bixbyite indium sesquioxide [Ia-3, #206], vanadium atom occupying an indium lattice site, on the 24d position, fractional coordinates 0.28, 0, 0.25; r2SCAN with HSE06 band edges (remark: further charges may be stable); trap level E<sub>t</sub> − E<sub>v</sub> (+2/+1): 1.66 eV; trap depth E<sub>c</sub> − E<sub>t</sub> (+2/+1): 0.93 eV
BaBiSe<sub>2</sub>F [P4/nmm, #129], V<sub>F</sub> defect; DFT-HSE06 (remark: By its imaginary polar vibration the perfect crystal would distort at 0 K, and these numbers are for the undistorted form); trap level E<sub>t</sub> − E<sub>v</sub> (+1/0): 1.05 eV; trap depth E<sub>c</sub> − E<sub>t</sub> (+1/0): 0.00 eV